| Crystal | Symmetry | System | Method | Remark | Result |
|---|---|---|---|---|---|
| BaSr₃Al₂Nb₂O₁₂ | I4mm | - | r²SCAN | doubtful | orientationally averaged effective hole mass (harmonic average) 1.420 m_e |
| Ga₄SeS₃ | Cm | - | PBE+D3(BJ) | - | orientationally averaged effective hole mass (harmonic average) 0.332 m_e; Hill-averaged shear modulus GH 20.44 GPa; VRH Young's modulus 51.07 GPa; νH 0.249 |
| InGaSSe | R3m | - | LDA | - | orientationally averaged effective hole mass (harmonic average) 0.170 m_e; Hill-averaged shear modulus GH 19.91 GPa; VRH Young's modulus 49.77 GPa; single-crystal elastic constant C11 92.06 GPa; single-crystal elastic constant C12 27.44 GPa |
| InGaSe₂ | Cm | - | GLLB-SC | - | orientationally averaged effective hole mass (harmonic average) 0.226 m_e |
| 2H-WSSe | P63mc | sheet, 3 layers | PBE+D3(BJ) | - | orientationally averaged effective hole mass (harmonic average) 1.006 m_e |
| NaLaHfSnO6 | I-4 | - | GGA-PBEsol | doubtful | orientationally averaged effective hole mass (harmonic average) 1.661 m_e |
| TiSiN₂O | Cc | - | GGA-PBEsol | doubtful | orientationally averaged effective hole mass (harmonic average) 2.223 m_e |
| Al₄As₃P | P-43m | - | LDA | - | orientationally averaged effective hole mass (harmonic average) 0.259 m_e; Hill-averaged shear modulus GH 42.58 GPa; VRH Young's modulus 108.3 GPa; maximum zone-centre phonon frequency ω_max of the modelled cell 402.2 cm⁻¹; energy of mixing ΔE_mix (reference states: AlP and AlAs, both in space group F-43m) 4.643 meV atom⁻¹; νH 0.272 |